## reaction MoHCp2Cl* + H* → MoCp2Cl* + H2* on Mo(110)
r²SCAN+rVV10//rev-vdW-DF2 results
remark: this method puts whole depositions too far uphill; an adsorbate's ring lies on the surface, and has nearly left its metal
reaction energy (each species adsorbed separately): 1.08 eV

## hydroxylated alpha-Al2O3 (0001) carrying 15.3 × 10¹⁴ bridging OH/cm², those unreacted O-H bonds that were held in place (16 per cell) around the step O-H* + SiMe3Cl → O-SiMe3* + HCl, 1.4 nm² cell
finite-field PBEsol results
remark: not checked against measurements; the product may have lower forms; each bond is taken as a local mode
summed infrared intensity of their stretches (after the step, field normal to the surface): 81 km/mol

## reaction Cu(P(CH3)3)(Cp)* → Cu(P(CH3)3)* + (Cp)* on Al-terminated θ-CuAl2(001) precovered with 6.0 C2H5 per nm², 1.83 nm² cell
r²SCAN+rVV10//rev-vdW-DF2 results
remark: the same calculation in rev-vdW-DF2 missed its lab check on clean surfaces' barriers; the surface itself rearranges; it may split as it lands; the saddle has no imaginary mode on a rigid slab; the layer rearranges into a higher form than its reference, and a lower one may exist; the search may have missed a lower arrangement of the layer; getting through the layer probably has a higher barrier
activation barrier from the adsorbed reactant: 1.64 eV

## isolated Ag adatom at the A step of stepped Hf(0001) (square microfacet)
transition-state theory on PBEsol results
remark: the same calculation in r2SCAN+rVV10 missed its lab check on barriers
rate per path of hopping along the step's foot (25 °C): 1.1e+07 s⁻¹
rate per path of hopping along the step's foot (100 °C): 1.3e+08 s⁻¹
rate per path of hopping along the step's foot (250 °C): 2.1e+09 s⁻¹
rate per path of hopping along the step's foot (400 °C): 9.7e+09 s⁻¹

## quartz (O2Si) in P3221, Si-site Tc (Tc_Si), charge +1, spin 1, about C2 symmetry, nucleus: O with 1 Si at 1.67 Å and 1 Tc at 1.80 Å, 1.8 Å from the atom with the most spin, mean of 2 alike
HSE06 hybrid DFT results
net p spin on the atom (in its PAW sphere): 0.109 electrons

## amorphous indium zinc oxide with an atomic In:Zn ratio of 1:2, O atom (bonded to 1 In and 4 Zn at 2.01 to 2.29 Å), defect-free, quenched sample 6
r2SCAN meta-GGA results
remark: such values missed their lab check; a learned potential made the glass
quadrupole coupling C_Q of ¹⁷O: 1.44 MHz
field-gradient asymmetry η: 0.44

## bare rutile GeO2(110), reaction Ge(hfac)4* + 4 H* (on O) → Ge vacancy holding 4 H + Ge(hfac)4(g) at a top Ge atom (originally bonded to 5 O), 1.43 nm² cell
RPBE//r²SCAN+rVV10 results
remark: not checked against measurements; a state may be metastable; crowded by its periodic images; sensitive to the slab's thickness
desorption energy of the etch product: -1.29 eV

## BiSbTe3 in P2/m, Cu on Sb's site, an ordered alloy
r²SCAN+rVV10 with HSE06 band edges results
remark: a further charge may be stable; this method missed its lab check
highest stable charge: 0.00 e
lowest stable charge: -2 e

## the reactant complex of the gas-phase protolysis Al(CH3CH(CH3)O)(CH3)2 + CH3SH → Al(CH3CH(CH3)O)(CH3S)(CH3) + CH4, singlet
PW6B95-D3(BJ)//ωB97X-D3(BJ) results
remark: not checked against measurements
enthalpy at 298 K relative to the separated reactants: -56.1 kJ/mol

## monoclinic O2Zr in P21/c, defect pair of O-site Cl and Zr-site Ga (Cl_O–Ga_Zr), charge -2, on the O site with 3 Zr at 2.05 to 2.16 Å, atom: Cl with 1 Ga at 2.54 Å, 4 Zr at 2.56 to 3.11 Å and 9 O at 2.75 to 3.10 Å, part of the defect
PBEsol ΔSCF on r²SCAN geometries results
remark: such values missed their lab check, which had only other elements
core-level Cl 2p binding-energy shift (relative to Cl on O's site at charge +1): -1.20 eV

## the reaction SiH2SiH2* → 2 SiH2* on Sc/Si-terminated ScSi(010) (axes c < a < b)
optB88-vdW//rev-vdW-DF2 results
remark: not checked against measurements
reaction energy (each species adsorbed separately): 0.18 eV

## bare Ir(111) surface, ordered monolayer of the carboxylic acid C11H5F17O2 (R-COOH → RCOO* + ½ H2, R = 1H,1H,2H,2H-perfluorodecyl), 2.24 molecules per nm², 1 per cell
r²SCAN+rVV10 on rev-vdW-DF2 geometries results
remark: not checked against measurements; a thicker slab probably binds a little more strongly
reaction energy per molecule (from the uncoated surface and the gas, negative if favourable): -1.60 eV